{"formula": "KCuTiN2 (potassium copper titanium nitride)", "sg": "#115", "case": "on the lattice of RbCuTiN2", "xc": "PBE", "theoretical band gap [eV]": 0.98}
{"formula": "trigonal LN", "xc": "GW (G₀W₀@PBE)", "theoretical band gap [eV]": 5.02, "observed": "optical gap = 3.8 eV (single crystal, approximate, absorption edge at 330 nm)"}
{"formula": "ordered WSe1.25Te0.75", "sg": "#156", "case": "-2.4% biaxial strain in the (0001) plane", "xc": "PBE0@PBE", "theoretical band gap [eV]": 1.69}
{"formula": "Ca2CuAsO4", "sg": "#123", "case": "on the lattice of Ca2CuSbO4", "xc": "PBE", "theoretical band gap [eV]": 0.00}
{"formula": "β-Ag8SnSe6", "case": "+3% biaxial strain in the (001) plane", "xc": "r2SCAN", "theoretical band gap [eV]": 0.33, "observed": "unstrained Ag8SnSe6 (β', Pmn21): optical gap = 0.83 eV (295 K, absorption edge)"}
{"formula": "AgCrSSe", "sg": "#160", "xc": "PBEsol", "theoretical band gap [eV]": 0.46}
{"formula": "Zr2SnSiO8", "sg": "#119", "case": "-1% biaxial strain in the (001) plane", "xc": "HSE06@PBE", "theoretical band gap [eV]": 5.20}
{"formula": "Ge2SbAlS5", "case": "nanosheet, +1.6% biaxial strain in its plane", "xc": "PBE", "theoretical band gap [eV]": 0.85}